Simulation summary

compound	symmetry	case	functional	result
Zr3N	#162	(0001) slab	DFT-r2SCAN	E_surf 1.98 J m-2
Pd2Al3O7	C2/m	-	DFT-r2SCAN	crystallographic density Dx 5.48 g/cm3; decomposition energy ΔEd (compound minus competing phases) 326 meV per atom; cohesive energy (E_coh) 5.18 eV/atom; DOS at the Fermi level 0.34 per eV per atom